crystal & space group & functional & ρλ along the worst axis [×10⁻¹⁶ Ω m²] \\
\hline
Hg2ReF6 & No. 162 & r²SCAN+rVV10 & 114 \\